A Ga atom (neighbours O at 1.83, 1.86 and 1.87 Å; H at 1.60 Å; nearest metal In at 3.25 Å; 1.6 Å from the defect) at an O vacancy holding one H (charge -1; as H on metal; the missing O was bonded to 2 In, 1 Ga and 1 Zn; nearest metals Zn at 1.8 Å, In at 1.8 Å, Ga at 1.9 Å, In at 2.7 Å and Ga at 3.3 Å) in amorphous InGaZnO4 (cooled at 270 K/ps) was studied in r²SCAN (remark: such values missed their lab check; a learned potential made the glass; it may ionize in a larger cell; metals trap two of the electrons, and in HSE06 such forms are almost never as stable as charge +1; includes a lasting rearrangement of the glass), where its C_Q(⁷¹Ga) equals 18.1 MHz and its EFG asymmetry parameter η equals 0.56.